Computed values

Compound, Space group, System, Functional, Result
orthorhombic Al4ZrGeO10, "Amm2, No. 38", -, SevenNet-l3i5 (machine-learned potential), average volume per atom 11 Å3/atom
monoclinic AlSiTe3, "C2/m, No. 12", at the lattice parameters of InSiTe3, r2SCAN, calculated energy band gap 1.4 eV
tetragonal Ti5ZnGa2, "I4/mmm, No. 139", -, PBEsol+DMFT, maximum long-time d-shell magnetic moment in the paramagnetic phase 0.245 μB; maximum short-time (τ = 0) d-shell moment 1.702 μB; quasiparticle mass renormalization 1.254
cubic Cs2RbAsF6, "Fm-3m, No. 225", -, HSE06, average volume per atom 21 Å3/atom